r²SCAN with HSE06 band edges gives O incorporated on the P sublattice in BeCdGe2P4 (No. 82) (in the growth regime where the defect forms most readily) a midgap formation energy of 2.93 eV.